Computed values

| compound | space group | system | theory | remark | result |
|---|---|---|---|---|---|
| tetragonal Fe2AlSi | P4/mmm, No. 123 | - | GGA-PBEsol | - | electronic density of states near the Fermi level (within about 0.2 eV) 0.893 states/eV per atom; average band velocity magnitude at EF 2.760 10⁵ m/s; GH 136.4 GPa; Hill-averaged Young's modulus 341.1 GPa; C11 379.0 GPa; C12 158.7 GPa |
| V4SnO2Se | P-6m2 | - | HSE | - | electronic density of states near the Fermi level (within about 0.2 eV) 0.272 states/eV per atom |
| YFe2Ga2C | P4/mmm | - | vdW-DF-cx | - | electronic density of states near the Fermi level (within about 0.2 eV) 0.640 states/eV per atom |
| orthorhombic Zr2Ag3Ge | Pmm2, No. 25 | - | r²SCAN | - | electronic density of states near the Fermi level (within about 0.2 eV) 0.385 states/eV per atom |
| orthorhombic Ta3GeC | Cmcm, No. 63 | - | HSE | - | electronic density of states near the Fermi level (within about 0.2 eV) 0.296 states/eV per atom |
| monoclinic Ni2Pt2Al | C2/m, No. 12 | - | LDA (VWN) | - | electronic density of states near the Fermi level (within about 0.2 eV) 1.116 states/eV per atom |
| monoclinic Ru2Co2Ni | P2/m, No. 10 | -3% equibiaxial strain in (001), other strain components zero | HSE | - | electronic density of states near the Fermi level (within about 0.2 eV) 0.434 states/eV per atom; near-EF spin polarization -0.55 %; max. atomic spin moment ms 2.211 μB |
| tetragonal TiWCu | P4/nmm, No. 129 | +3.6% biaxial strain parallel to (110) | LDA | - | electronic density of states near the Fermi level (within about 0.2 eV) 0.573 states/eV per atom |
| trigonal Zr2O | P-3m1, No. 164 | - | LDA | - | electronic density of states near the Fermi level (within about 0.2 eV) 0.330 states/eV per atom; average band velocity magnitude at EF 4.683 10⁵ m/s |
| Na2Rh | Fm-3m | - | WC+SOC | - | electronic density of states near the Fermi level (within about 0.2 eV) 2.034 states/eV per atom; average band velocity magnitude at EF 1.015 10⁵ m/s; max. atomic spin moment ms 0.591 μB |
| orthorhombic Zr3VN4 | Pmm2, No. 25 | at the lattice parameters of Zr3TiN4 | HSE | - | electronic density of states near the Fermi level (within about 0.2 eV) 0.376 states/eV per atom |
| monoclinic ordered LaAl0.25Ga0.75 | Cm, No. 8 | - | r²SCAN | - | electronic density of states near the Fermi level (within about 0.2 eV) 0.780 states/eV per atom |
| orthorhombic Sr2AuSi | Amm2, No. 38 | - | LAK | - | electronic density of states near the Fermi level (within about 0.2 eV) 0.501 states/eV per atom; average band velocity magnitude at EF 3.761 10⁵ m/s |
| trigonal BaRu2O6 | P-31m, No. 162 | at the lattice parameters of CaRu2O6 | BLYP | - | electronic density of states near the Fermi level (within about 0.2 eV) 0.548 states/eV per atom |
| Mo7Ir | Pm-3 | on the lattice of Ta7Ir | HSE | doubtful | electronic density of states near the Fermi level (within about 0.2 eV) 0.846 states/eV per atom |
| tetragonal Y4ZnSi3 | P4/mmm, No. 123 | at the lattice parameters of Y4ZnGa3 | LDA (VWN) | - | electronic density of states near the Fermi level (within about 0.2 eV) 0.816 states/eV per atom |
| orthorhombic Zr3Mo | Immm, No. 71 | - | LDA (VWN) | - | electronic density of states near the Fermi level (within about 0.2 eV) 1.101 states/eV per atom; average band velocity magnitude at EF 3.558 10⁵ m/s |
| orthorhombic Ti3C | Cmmm, No. 65 | - | r²SCAN | - | electronic density of states near the Fermi level (within about 0.2 eV) 0.685 states/eV per atom; average band velocity magnitude at EF 2.874 10⁵ m/s; intraband plasma frequency ωp (isotropic average) 3.596 eV; ρ0λ averaged over transport directions 12.96 10⁻¹⁶ Ω m² |
| Nb2Zn | I4/mmm | - | HISS | - | electronic density of states near the Fermi level (within about 0.2 eV) 0.616 states/eV per atom; average band velocity magnitude at EF 3.974 10⁵ m/s |
| rhombohedral Pb2In2STe4 | R3m, No. 160 | at the lattice parameters of Pb2Bi2STe4 | TASK | - | electronic density of states near the Fermi level (within about 0.2 eV) 0.227 states/eV per atom |
| cubic Zr2WAu | Fm-3m, No. 225 | - | BLYP+SOC | - | electronic density of states near the Fermi level (within about 0.2 eV) 0.823 states/eV per atom |
| 1T-PdTe2 | - | uniaxially strained by -2.25% along [0001] | LDA | - | electronic density of states near the Fermi level (within about 0.2 eV) 0.479 states/eV per atom; average band velocity magnitude at EF 6.768 10⁵ m/s; strain energy Es 2.208 meV/atom; tension-positive uniaxial stress -1.349 GPa |
| orthorhombic WNi2 | Immm, No. 71 | - | HSE | - | electronic density of states near the Fermi level (within about 0.2 eV) 0.385 states/eV per atom; average band velocity magnitude at EF 6.360 10⁵ m/s; GH 117.2 GPa; Hill-averaged Young's modulus 308.5 GPa; ν (Hill average) 0.316; isotropic aggregate VP 5.600 km/s |
| Sc4As3Se | Cmmm | on the lattice of Sc4Sb3Se | HSE | - | electronic density of states near the Fermi level (within about 0.2 eV) 0.288 states/eV per atom |
| monoclinic VNi | P21/m, No. 11 | uniaxially strained by -1.6% along [010] | HSE | - | electronic density of states near the Fermi level (within about 0.2 eV) 0.775 states/eV per atom; average band velocity magnitude at EF 3.809 10⁵ m/s; strain energy Es 2.882 meV/atom; tension-positive uniaxial stress -4.868 GPa |
| ZrV2N | P4/nmm | - | GGA-PBEsol | - | electronic density of states near the Fermi level (within about 0.2 eV) 0.807 states/eV per atom |
| TiZn2Sb | P4/mmm | - | r2SCAN+SOC | - | electronic density of states near the Fermi level (within about 0.2 eV) 0.621 states/eV per atom |
| monoclinic ZrTiGe2Si2 | C2/m, No. 12 | - | SOGGA | - | electronic density of states near the Fermi level (within about 0.2 eV) 0.579 states/eV per atom |
| rhombohedral PbMoF6 | R-3m, No. 166 | at the lattice parameters of BaMoF6 | r²SCAN | doubtful: the run may have ended in a false, metastable or unconverged electronic or spin state | electronic density of states near the Fermi level (within about 0.2 eV) 0.757 states/eV per atom |
| trigonal Mo2Ru3Ni | P3m1, No. 156 | [11-20], [1-100] shear strain component = +1.5% | OFR2 | - | electronic density of states near the Fermi level (within about 0.2 eV) 1.060 states/eV per atom |
| cubic AgAlSn | F-43m, No. 216 | at the lattice parameters of PtAlSn | r²SCAN | - | electronic density of states near the Fermi level (within about 0.2 eV) 0.261 states/eV per atom; average band velocity magnitude at EF 11.20 10⁵ m/s; intraband plasma frequency ωp (isotropic average) 6.712 eV; ρ0λ averaged over transport directions 13.03 10⁻¹⁶ Ω m² |
| cubic Ta3Cu | Pm-3n, No. 223 | at the lattice parameters of Ta3Au | GGA-PBEsol | - | electronic density of states near the Fermi level (within about 0.2 eV) 1.438 states/eV per atom |